We ran PBEsol on rescaled r2SCAN geometries on B trapped at a vacancy of Si in Pd2Si in P-62m (the lowest of the inequivalent Si sites, B next to 9 Pd, including the vacancy's formation, B taken from B2H6 with release of H2, removed Si referred to the pure element) (remark: not checked against measurements) and found that its solution energy (without zero-point energy) is 1.84 eV and its solution energy (with zero-point energy from r2SCAN) is 1.46 eV.

When the reaction (CH3)2NNH2* → CH3N(CH2)NH2* + H* on Ir(111) precovered with 7.8 NH per nm² (1.03 nm² cell) is calculated with rev-vdW-DF2 (remark: this method missed its lab check on clean surfaces' barriers; the layer has a lower arrangement that the search missed; it binds differently on the clean surface), the energy of the transition state less that on the clean surface, both relative to the gas is 1.77 eV.

We ran binary-encounter-Bethe (BEB) theory on G0W0 levels//ωB97X-D3(BJ) on gaseous AsMe (name: methylarsenic) (remark: this method missed its lab check) and found that its peak total electron-impact ionization cross section is 7.68 Å².

We ran collision-limit rate theory on CCSD(T)//ωB97X-D3(BJ) on the gas-phase conversion of TiH2Br2 to TiH3Br via protonolysis by H2 with release of HBr (remark: the same calculation in ωB97M-V missed its lab check on rates; no saddle was found, and the real rate may be far lower) and found that its log10 of an upper bound on the rate constant in cm³ molecule⁻¹ s⁻¹ (100 °C, high-pressure limit) is -37.2, its log10 of an upper bound on the rate constant in cm³ molecule⁻¹ s⁻¹ (200 °C, high-pressure limit) is -31.1, its log10 of an upper bound on the rate constant in cm³ molecule⁻¹ s⁻¹ (300 °C, high-pressure limit) is -27.1 and its log10 of an upper bound on the rate constant in cm³ molecule⁻¹ s⁻¹ (400 °C, high-pressure limit) is -24.2.